Calculated properties

According to DD-r²SCANH, Mg3ZnSe4 (space group Amm2) (-2% biaxial strain in the (010) plane) has a calculated band gap of 4.09 eV.
According to DFT (PBEsol), Zr3C2As (space group P63/mmc) has a resistivity at 300 K of 39.7 μΩ cm.
At the HISS level, C2GeSi2Sn (space group I-4m2) (remark: doubtful) shows a calculated band gap of 0.33 eV.
According to TASK, Al2CS (space group P-4m2) has a hole mass (harmonic mean over directions) of 0.540 m_e.
According to PET-OMAD-S (machine-learned potential), AlB8Cd3 (space group P6/mmm) has a lowest optical phonon at the zone centre (negative if imaginary) of -113.9 cm⁻¹.
At the SCAN level, AgVZr (space group P4/nmm) shows a density of states within about 0.2 eV of the Fermi level of 0.809 states/eV per atom.
At the DFT (r2SCAN) level, NbNi4Ga (space group P-1) (remark: doubtful: the average over energy may be far from the value at the Fermi level itself, and can even change the other way) shows a density of states within about 0.4 eV of the Fermi level of 0.654 states/eV per atom.
According to DFT (PBEsol), Pt3Li2 (space group P-3m1) has a bulk modulus of 151 GPa.
According to rigid-ion Morse (force field), BaNi2Ge2O7 (space group I4/mmm) (remark: not the ground state; without LO-TO splitting) has a highest zone-center phonon frequency of 737 cm⁻¹.
According to MACE-MPA-0 (machine-learned potential), IrB (space group Pnma) has a formation energy of -0.21 eV per atom.
According to r²SCAN+SOC, BaHgInPd (space group R3m) has a density of states within about 0.2 eV of the Fermi level of 0.533 states/eV per atom and a mean Fermi velocity of 4.963 10⁵ m/s.
According to TM, K2TaBiO6 (space group Fm-3m) has a volume of 13.7 Å³ per atom.
According to N12, H4Se3TeTl4 (space group P1) has a mean electron effective mass of 0.22 electron masses.
According to PET-OMAD-S (machine-learned potential), CdSnAsSb (space group I212121) has a volume of 31.0 Å³ per atom.
At the MS-B86bl level, Hf2ZnZr3 (space group P4/mmm) shows a density of states within about 0.2 eV of the Fermi level of 1.261 states/eV per atom.
According to DFT (PBEsol), ScZr2 (space group I4/mmm) has a calculated band gap of 0.00 eV.
According to SevenNet-0 (machine-learned potential), Hf4InGaN2 (space group P-6m2) has a lowest optical phonon at the zone centre (negative if imaginary) of 34.76 cm⁻¹.
According to DFT (PBEsol), B3 BeTe (+0.75% [110]/[001] shear strain) has a calculated smallest direct gap of 3.555 eV. Experimentally, unstrained BeTe (F-43m) has a smallest direct gap of 4.1 eV (298 K).
At the DFT (PBEsol) level, InPd (space group Pnma) shows a density of states within about 0.2 eV of the Fermi level of 0.403 states/eV per atom.
At the hybrid DFT (HSE06) level, TiAl3Co4 (space group Im-3m) shows a volume of 11.5 Å³ per atom.
At the DFT (LDA) level, AgZrZnSn (space group Pmmm) (on the lattice of MgZrZnSn) shows a density of states within about 0.2 eV of the Fermi level of 0.371 states/eV per atom and a mean Fermi velocity of 6.088 10⁵ m/s.
According to hybrid DFT (HSE06), ordered InP0.8Sb0.2 (space group Imm2) ((100) plane strained biaxially by -1.2%) has a calculated band gap of 0.81 eV.
According to HSE06+D3(BJ), F2OSe (space group P1) (P = 2 GPa) has a calculated smallest direct gap of 6.108 eV.
At the DFT (LDA) level, ordered Mg0.5Cd0.5Se (space group I4_1/amd) shows a calculated band gap of 0.17 eV.